Simulation summary

Formula	Case	Functional	Remark	Result
4H-silicon carbide	beryllium incorporated on the silicon sublattice, lowest-energy configuration for each charge state	DD-r2SCAN	not checked against measurements	lowest principal value of the defect elastic dipole, q = -1, Fermi energy at the valence-band maximum (expansion positive) -2.4 eV; second-largest principal value of the elastic dipole tensor P_ij at q = -1 with the Fermi level at the valence band edge (positive sign for expansion) -0.4 eV; largest principal value of the elastic dipole tensor in charge state -1 with the Fermi level at the VBM (positive for lattice expansion) 3.6 eV
baddeleyite-type hafnium dioxide	interstitial hafnium, lowest-energy configuration for each charge state	HSE06	a doubtful state; not checked against measurements	lowest principal value of the defect elastic dipole, q = +4, Fermi energy at the valence-band maximum (expansion positive) 16.8 eV; second-largest principal value of the elastic dipole tensor P_ij at q = +4 with the Fermi level at the valence band edge (positive sign for expansion) 33.3 eV; largest principal value of the elastic dipole tensor in charge state +4 with the Fermi level at the VBM (positive for lattice expansion) 34.2 eV